DFT results

Formula  System  Functional  Remark  net Bader charge of the zinc atom in the ground state [e]  Bader charge on Zn in the core-hole state, including the charge of the hole [e]
bare amorphous InGaZnO4 substrate  surface Zn atom (bonded to 4 O; 1.8 Å below the adsorbate-free surface's top heavy atom) beside reacted GaEt3 (split into C4H10Ga (on O) and C2H5 (on Ga)), surface coverage 0.86 nm⁻²  r²SCAN on r²SCAN+rVV10 geometries  one small patch, and a learned potential made the glass; other products may be lower  1.31  1.89